Computed values

[HSE06 ΔSCF on r2SCAN+rVV10 geometries] hydroxylated monoclinic HfO2(-111) slab carrying 2.3 terminal OH groups, 2.3 bridging OH groups and 2.3 H2O molecules per square nanometer of surface, C atom (bonded to 3 H and C; one of 4 alike) of intact adsorbed Hf(NEtMe)4, adsorbed at a surface density of 0.76 × 10¹⁴ per cm² (remark: not checked against measurements; at best metastable, as a reacted form is lower; a bond of the surface opens): C 1s binding energy shift relative to C bonded to 3 H and one C in gas-phase Hf(NEtMe)4 = -0.49 eV
[PBEsol ΔSCF on r2SCAN+rVV10 geometries] α-cristobalite SiO2(101) with 4.9 Q³ silanols/nm², C atom (in C3H9OSi; bonded to 3 H and Si; one of 2 alike) of the adsorbed product of the step O-SiMe3* + H2O2 → O-SiMe2(OMe)* + H2O (earlier: SiMe3(NMe2) binds at O-H and loses NMe2 as HNMe2), adsorbed at a surface density of 0.61 × 10¹⁴ per cm² (remark: not checked against measurements; the product may have lower forms): XPS chemical shift of C 1s with respect to C bonded to 3 H and one Si in gaseous (dimethylamino)trimethylsilane = 0.16 eV
[HSE06 ΔSCF on r2SCAN+rVV10 geometries] a-Al2O3 (7.2 F/nm²), C atom (bonded to 3 H and Si; C-Si 1.87 Å) of intact adsorbed SiMe2(NMe2)2, adsorbed at a surface density of 0.90 × 10¹⁴ per cm² (remark: not checked against measurements; one small patch, and a learned potential made the glass; the surface is metastable, as it has a lower form): C 1s core-level binding energy minus that of C bonded to 3 H and one Si in SiMe2(NMe2)2(g) = 2.19 eV
[r2SCAN ΔSCF on r2SCAN+rVV10 geometries] dimerized Si(100) (2×1) with a monolayer of H, one on each dimer atom, C atom (in C8H18N2Ni; bonded to H, N and 2 C; one of 2 alike) of the adsorbed product of the step Si-H* + Ni(iPr-amd)2 → Si-Ni(iPr-amd)* + HiPr-amd (iPr-amd = N,N'-diisopropylacetamidinato), adsorbed at a surface density of 0.85 × 10¹⁴ per cm² (remark: not checked against measurements; the product may have lower forms): E_B(C 1s) − E_B(C 1s of C bonded to 4 H in gas-phase CH4) = -0.25 eV, initial-state term of ΔE_B(C 1s) relative to C attached to 4 H in CH4 gas = 2.26 eV, screening contribution to the C 1s binding energy shift with respect to C bound to 4 H atoms in gaseous CH4 = -2.51 eV